First-principles data

SrCaCd2O4 in I4/mmm | DFT (r2SCAN) | formation energy -1.93 eV per atom